Calculated properties

NaCdI3 [C2/m, no. 12], fixed AgCdI3 cell | rVV10 (remark: without LO-TO splitting) | highest phonon wavenumber at q = 0 (without LO–TO splitting): 221 cm⁻¹
Ca5SeS3Te [Cm] | DFT-r2SCAN (remark: without LO-TO splitting) | highest phonon wavenumber at q = 0 (without LO–TO splitting): 262 cm⁻¹